| Compound | Space group | System | Theory | Energy of substitution [eV] |
|---|---|---|---|---|
| Na2ZrGe2O7 | P-1 | N substituting for O (site 4 of 7), 1 in 14 | PBEsol | 5.06 |